Calculated properties

DD-RSH-CAM run on cubic calcium fluoride, Bi(Ca) finished: r_min(Bi–F), charge state q = +3 = 2.05 angstrom, displacement of Bi from the lattice site in charge state +3 = 0.01 angstrom, r_min(Bi–F), charge state q = +1 = 2.33 angstrom, displacement of Bi from the lattice site in charge state +1 = 0.00 angstrom, r_min(Bi–F), charge state q = -1 = 2.20 angstrom, displacement of Bi from the lattice site in charge state -1 = 0.57 angstrom